slab model of the orthorhombic Pca21 HfO2 (100) surface (free-standing, 6 cation layers), polar along c, each face carrying 1 NH in place of 1 O per 25 Å² by LDA on r²SCAN+rVV10 geometries (remark: not checked against measurements; the bare film is only metastable) -> energy of reaction of the bare film with NH3 to release H2O, per O replaced by NH (exothermic if negative) 0.922 eV
free-standing (112) slab of tetragonal (P42/nmc) ZrO2 with 8 cation layers, nitrogen incorporated at both surfaces, 1 × (2 N replacing 3 O) per side in each 37 Å² surface cell, axes of the 3.6 × 3.6 × 5.2 Å cell by LDA on r²SCAN+rVV10 geometries (remark: not checked against measurements; the bare film is only metastable; it may have no barrier to the lower form; only metastable) -> oxygen-to-nitrogen exchange reaction energy of the bare film with NH3, evolving H2O, per 3 O replaced by 2 N (negative when favoured) 4.232 eV